{"formula": "amorphous InGaZnO4 quenched at 270 K/ps", "case": "Ga atom (bonded to 4 O; to 5 O without the defect; 3.95 Å from the defect) at an O vacancy holding one H (charge -1; as H on metal; the missing O was bonded to 2 In and 2 Ga; nearest metals Ga at 2.1 Å, In at 2.4 Å, Ga at 2.4 Å, In at 2.8 Å and In at 3.2 Å)", "xc": "r2SCAN meta-GGA", "remark": "not checked against measurements; a learned potential made the glass; it may ionize in a larger cell; metals trap two of the electrons, and in HSE06 such forms are almost never as stable as charge +1; includes a lasting rearrangement of the glass; without the cell's charged background, about 0.2 eV higher per unit of positive charge; with the core hole its sign may differ", "initial-state Ga 1s core-level shift (CLS) from the mean Ga binding energy in the defect-free film [eV]": 0.14, "defect-induced initial-state shift in the Ga 1s binding energy of the same atom [eV]": 0.20}